Simulation summary

Calculations on C10Br8N2 (space group P21/c, #14) with DD-RSH-CAM yield a calculated smallest direct gap of 4.798 eV.

Calculations on ZrSe2O6 (space group P-3m1) (+1.5% biaxial strain in the (0001) plane) with DSH yield a calculated smallest direct gap of 6.792 eV.

Calculations on In3Ga3AsN5 (space group Pm, #6) with HSE06 yield a calculated smallest direct gap of 1.153 eV and a hole mass (harmonic mean over directions) of 0.316 m_e.

With mTASK, we obtain for BaSr3SeTe3 (space group Amm2, #38) (+2% biaxial strain in the (010) plane, other dimensions held) a calculated smallest direct gap of 3.665 eV.